DFT results

Calculations on the elementary step *WF → *W + *F on the Si-terminated tetragonal WSi₂(112) surface with optB88-vdW//rev-vdW-DF2 (remark: the same calculation in rev-vdW-DF2 missed its lab check) yield an activation barrier from the adsorbed reactant of 1.05 eV. With DD-PBE0, we obtain for one added water molecule (whole or as two hydroxyls) in amorphous In-Ga oxide (In:Ga = 1:1) (at a site beside a void where it rests at charge 0 as two hydroxyls, with O bonded to In at 2.15 Å, Ga at 2.19 Å, In at 2.34 Å, and O bonded to In at 2.21 Å, In at 2.29 Å) (remark: a learned potential made the glass; not checked against measurements, and a related check on crystals missed; one site in one model) an energy as two hydroxyls less that as the whole molecule of -0.29 eV. With r²SCAN + a wind-force scattering model, we obtain for the vacancy-mediated Al self-diffusion jump in Al₃Ir (P6₃/mmc) (2.64 Å hop from the Al 4f site to a symmetry-equivalent site, Δr = (0, 0, 0.34) in fractional coordinates) (remark: this method missed its lab check; the lattice has imaginary phonons in one or more functionals; the scattering model may not suit this case; its sign is often wrong in transition metals) an electron-wind coefficient K, the wind's effective charge times the resistivity (negative if pushed along the electron flow) (current along the jump) of -253 μΩ cm. Calculations on the dissociation of Ir(acac)3* into Ir(acac)2* and acac* on Ir(111) with 5.0 preadsorbed O atoms per nm² (1.61 nm² cell, acac: acetylacetonate) with RPBE//rev-vdW-DF2 (remark: any barrier to entering the layer is left out; DFT didn't follow the whole path) yield an energy of the transition state relative to the gas-phase reactant of 3.06 eV. With PBEsol, we obtain for polar orthorhombic (Pca21) HfO2 with Si on 6.25% of the cation sites and uncompensated vacancies on 1.56% of the O sites (stress-free, one quasi-random Hf30Si2O63 cell, uniform polarization reversal with oxygen crossing the cation planes, through Pbcm) (remark: the same calculation in r2SCAN+rVV10 missed its lab check; real films switch at far lower fields) an intrinsic coercive field from the path's steepest slope (forward) of 22.3 MV/cm and an intrinsic coercive field from the path's steepest slope (backward) of 18.2 MV/cm. With PBEsol on rescaled r²SCAN geometries (VASP), we obtain for substitutional As on the C site at the (3,1) single Shockley stacking fault on the (0001) plane in SiC (P6₃mc) (4H polytype, Zhdanov notation read towards the Si face, charge state +1) (remark: not checked against measurements; uncertain by about 0.005 eV from the potential step across the fault) a segregation energy (on the site nearest the fault plane, negative if bound, from the bulk's cubic site, from the side of the polar fault on which the guest's energy is lower) of 0.108 eV and a segregation energy (on the lowest site near the fault, negative if bound, from the bulk's cubic site, from the side of the polar fault on which the guest's energy is lower) of 0.012 eV. Calculations on Si diffusing by the vacancy mechanism in TiC (Fm3̄m) (replacing titanium, paired with a vacancy on the Ti sublattice, rich limits from elemental solids or vacancy formation energy falling to zero, secondary compounds ignored) with r²SCAN (remark: this method missed its lab check; an upper bound; a lower path may be missing; diffusion in real samples may be far faster) yield an activation energy of diffusion with equilibrium vacancies (Ti-rich) of 9.06 eV and an activation energy of diffusion with equilibrium vacancies (C-rich) of 8.26 eV. Calculations on the reaction Si-O + NH3 → Si-NH2 + H-O of one molecule with one Si-O bond in a-SiO₂ (1 OH per 6 Si, Si₃₆O₇₅H₆ supercell) (in the product state after cleavage of one typical Si–O bond (length 1.61 Å, Si–O–Si angle 156°, Si center bound to 4 O, departing O to 2 Si)) with r²SCAN+rVV10 (remark: the glass is a bond-switching model) yield a Bader charge of the attacked Si of 3.23 e, a Bader charge of the leaving O of -1.48 e, a Bader charge of the molecule's N of -1.65 e and a Bader charge of the transferred H of 0.65 e. With DD-PBE0 on r²SCAN+rVV10 geometries, we obtain for the 12-formula-unit rutile TiO₂ cell containing 3 Ga in place of Ti and 1 more in interstitial positions (minimum-energy configuration among those examined, symmetry P1, at zero applied stress) (remark: not checked against measurements; the rutile cell can't hold a distortion that may lower it) a calculated band gap of 3.63 eV. Calculations on the gas-phase reaction SbH2(NEtMe) → SbH3 + MeN=CHMe with transition-state theory on ωB97M(2)//PBE0-D3(BJ) (remark: not checked against measurements) yield a log10 of the high-pressure rate constant in s⁻¹ (200 °C) of -16.4, a log10 of the high-pressure rate constant in s⁻¹ (300 °C) of -11.1 and a log10 of the high-pressure rate constant in s⁻¹ (400 °C) of -7.4. Calculations on the PtSi(2 0 1) surface (Pnma) (outer planes as cut: Si/Pt/PtSi/PtSi at depths of 0.0/0.3/0.6/1.7 Å, axes: 5.7 × 3.6 × 6.0 Å) with r²SCAN+rVV10//rev-vdW-DF2 (remark: not checked against measurements) yield a surface energy of 2.05 J/m². Calculations on a single phosphorus solute atom on a substitutional site 1.4 Å below the (100) surface of molybdenum with BEEF-vdW on rescaled rev-vdW-DF2 geometries (remark: the same calculation in rev-vdW-DF2 missed its lab check on pure metals) yield a substitution energy (P taken from gaseous PH3 minus 3/2 H2, Mo returned to solid Mo) of -0.28 eV and a segregation energy (from the like site 4.6 Å deep, negative if this site is favored) of -0.60 eV.